First-principles data

Hf9S (P-6m2, No. 187)
functional: r2SCAN+rVV10
density: 12.77 g/cm³
energy above competing phases: 27 meV/atom
cohesive energy: 6.66 eV/atom
states at Fermi level: 0.54 per eV per atom

AcNi2Al5 (Immm, No. 71)
functional: DFT-r2SCAN
density: 5.64 g/cm³
energy above competing phases: -43 meV/atom
cohesive energy: 4.45 eV/atom
states at Fermi level: 0.30 per eV per atom

LiMnTiI6 (P312, No. 149)
functional: r2SCAN+U+rVV10
volume: 34 Å³/atom

U2Fe3Si5 (Ibam, No. 72)
functional: DFT-r2SCAN
formation energy: -0.4 eV/atom

FeIrGeAs (P2_1/m, No. 11)
functional: DFT-r2SCAN
largest atomic moment: 2.16 μB
magnetisation: 0.00 T
size of the spin polarisation at Fermi level: 0.0 %
lead of parallel spins over the best other order: -154 meV per magnetic atom

MoCl3 (Pmmn)
functional: r2SCAN+rVV10
largest atomic moment: 1.35 μB
magnetisation: 0.24 T

U11C4S4 (C2/m, No. 12), species: H2O, start: crystal
functional: DFT-r2SCAN
remark: the crystal is unstable
energy given off on taking up H2O: 4.84 eV per molecule

MgRuCuGa (F-43m, No. 216)
functional: DFT-r2SCAN
volume: 14 Å³/atom

FeO(OH)·H2O (P2_1, No. 4)
functional: r2SCAN+U+rVV10
volume: 7 Å³/atom

Ta2Mo3B4 (Immm, No. 71)
functional: DFT-PBE
formation energy: -0.6 eV/atom

AcMnSi (P4/nmm)
functional: r2SCAN with spin-orbit coupling in second variation
orbital moment of the most magnetic atom in r2SCAN: -0.018 μB

Cd5S4Cl2 (Cm, No. 8)
functional: DFT-r2SCAN
electronic permittivity by r2SCAN: 4.62

thallium aluminum sulfate (P-3m1, No. 164)
functional: DFT-r2SCAN
formation energy: -1.8 eV/atom

TaSCl (R3m, No. 160)
functional: DFT-HSE06
calculated band gap: 1.3 eV

cesium trivanadate (P-3m1, No. 164)
functional: DFT-r2SCAN
volume: 17 Å³/atom

CsPF6 (R-3m)
functional: r2SCAN0
formation energy: -3.1 eV/atom
observed: CsPF6 (Fm-3m): formation enthalpy -2379 kJ/mol (298 K)